Compound & Case & Method & Result \\
\hline
the reactant complex of the gas-phase reaction MoCp2 + cyclo[NHSiH2NHSiH2] → MoH(cyclo[NSiH2NHSiH2])Cp2 & triplet; second reactant: a molecular model of a silazane ring of two Si; surface modeled: silicon nitride & ωB97X-D3(BJ) & H–N distance (bond broken in the reaction) 1.00 angstrom; bond order (Mayer) of the H–N bond broken on going from reactants to products 0.94; Mo-H bond distance (bond that forms during the reaction) 3.19 angstrom; Mo–H Mayer BO (bond made in the reaction) 0.02; Mo-N bond distance (bond that forms during the reaction) 3.79 angstrom; Mo–N Mayer BO (bond made in the reaction) 0.00 \\
reactant complex of the gas-phase protolysis Ti(N(CH3)2)2Cl2 + N2H4 → Ti(N(CH3)2)(NH2NH)Cl2 + HN(CH3)2 & 2S+1 = 1 & ωB97X-D3(BJ) & H-N bond distance (bond that forms during the reaction) 3.10 angstrom; H–N Mayer BO (bond made in the reaction) 0.00 \\
exit-channel complex of the gas-phase protolysis Nb(N(CH3)2)5 + HI ⟶ Nb(N(CH3)2)4I + HN(CH3)2 & 2S+1 = 1 & ωB97X-D3(BJ) & H-N bond distance (bond that forms during the reaction) 1.02 angstrom; H–N Mayer BO (bond made in the reaction) 0.92 \\
reactant complex of the gas-phase protolysis Ru(Me-amd)2(CO)2 + CH3CH(CH3)OH → Ru(CH3CH(CH3)O)(Me-amd)(CO)2 + HMe-amd & singlet; HMe-amd: N,N'-dimethylacetamidine, Me-amd: N,N'-dimethylacetamidinate & ωB97X-D3(BJ) & H-N bond distance (bond that forms during the reaction) 2.14 angstrom; H–N Mayer BO (bond made in the reaction) 0.00 \\
reactant complex of the gas-phase protolysis Mo((CH3)3CN)2(N(CH3)2)2 + CH3CH(CH3)OH → Mo(CH3CH(CH3)O)((CH3)3CN)2(N(CH3)2) + HN(CH3)2 & 2S+1 = 1 & ωB97X-D3(BJ) & H-N bond distance (bond that forms during the reaction) 1.99 angstrom; H–N Mayer BO (bond made in the reaction) 0.03 \\
exit-channel complex of the gas-phase protolysis Sc(N(CH3)2)3 + HBr ⟶ Sc(N(CH3)2)2Br + HN(CH3)2 & 2S+1 = 1 & ωB97X-D3(BJ) & H-N bond distance (bond that forms during the reaction) 1.02 angstrom; H–N Mayer BO (bond made in the reaction) 0.94 \\
product complex of the gas-phase silylation Hf(N(CH3)2)3Cp + SiH4 → Hf(N(CH3)2)2(SiH3)Cp + HN(CH3)2 & 2S+1 = 1 & ωB97X-D3(BJ) & H-N bond distance (bond that forms during the reaction) 1.02 angstrom; H–N Mayer BO (bond made in the reaction) 0.93 \\